formula; method; remark; result
loss of the cyclo-CCHCHCHCH ligand from Mo(cyclo-CCHCHCHCH)(CH₂CHCH₂)(CO)₂* to the Mo(110) surface, leaving Mo(CH₂CHCH₂)(CO)₂*; r2SCAN+rVV10//rev-vdW-DF2; the same calculation in rev-vdW-DF2 missed its lab check; E_a from the adsorbed reactant 0.44 eV
H-transfer step from adsorbed CH₃NC(CH₃)NC to the Ru(0001) surface, CH₃NC(CH₃)NC* → CH₂NC(CH₃)NC* + H*; rev-vdW-DF2; this method missed its lab check; E_a from the adsorbed reactant 0.40 eV
the reaction B2* → 2 B* on Al-terminated γ-TiAl(110); optB88-vdW//rev-vdW-DF2; "the same calculation in rev-vdW-DF2 missed its lab check; the saddle has no imaginary mode on a rigid slab; the barrier may be too low, as DFT didn't follow the whole path"; E_a from the adsorbed reactant 1.52 eV
splitting of chemisorbed SiCl₂F₂ into adsorbed SiCl₂F and a fluorine adatom on Si-terminated C54-type TiSi₂(111); RPBE//rev-vdW-DF2; "DFT didn't follow the whole path; the reactant is unbound in this method, so this means little"; E_a from the adsorbed reactant 0.96 eV
splitting of chemisorbed AlHCl₂ into adsorbed AlCl₂ and a hydrogen adatom on Al-terminated Al₃Ti(110); RPBE//rev-vdW-DF2; -; "E_a from the adsorbed reactant 0.39 eV; transition-state level on the energy profile, with the gas-phase reactant as zero -0.88 eV"
splitting of chemisorbed NH₂ into adsorbed NH and a hydrogen adatom on Si-terminated TaSi₂(10-12); optB88-vdW//rev-vdW-DF2; "the same calculation in rev-vdW-DF2 missed its lab check; the surface itself rearranges"; E_a from the adsorbed reactant 1.27 eV
the reaction CH2COH* → CH2CO* + H* on Ir(111); r2SCAN+rVV10//rev-vdW-DF2; the same calculation in rev-vdW-DF2 missed its lab check; E_a from the adsorbed reactant 0.66 eV
the reaction CH2N* → CH2* + N* on N-terminated ε-TaN(10-11); optB88-vdW//rev-vdW-DF2; the same calculation in rev-vdW-DF2 missed its lab check; E_a from the adsorbed reactant 1.50 eV